DFT results

At the harmonic transition-state theory on rev-vdW-DF2 level, the reaction MoHCp(CO)3* → MoCp(CO)3* + H* on Mo(110) precovered with 9.1 CO per nm² (1.75 nm² cell) (remark: this method missed its lab check on clean surfaces' barriers; may be too fast, as any rise to the separated fragments isn't counted) shows a log10 of the forward rate constant in s⁻¹ (200 °C) of 12.2, a log10 of the forward rate constant in s⁻¹ (300 °C) of 12.4 and a log10 of the forward rate constant in s⁻¹ (400 °C) of 12.5.